Crystal & System & Method & Remark & Lower limit of log10 of the uptake rate on Mo(110) over that on fluorinated Al2O3 (400 °C) & Lower limit of log10 of the uptake rate on Mo(110) over that on fluorinated Al2O3 (550 °C) & Upper limit of log10 of the uptake rate on Mo(110) over that on fluorinated Al2O3 (400 °C) & Upper limit of log10 of the uptake rate on Mo(110) over that on fluorinated Al2O3 (550 °C) \\
\hline
bare Mo(110) versus amorphous Al2O3 with 7.2 F per nm² & initial uptake of MoF6 with no inhibitor, P_prec = 10 Pa & transition-state theory on r²SCAN+rVV10 (no better than guessing on published processes) & this method missed its lab check on sticking probabilities; first steps on ideal surfaces, not a film's selectivity; one patch of a glass that a learned potential made; the limits are for a further step that takes 1 s or no time; the slab has a lower form; this approach missed its lab check on selectivity; uptake on Mo(110) may be too high; uptake on fluorinated Al2O3 is rough & 0.0 & 0.0 & 1.7 & 4.3 \\